Computed values

Q: What does DFT (LDA) give for GST-124 (space group R3m, No. 160)?
A: The calculated energy gap is 0.16 eV.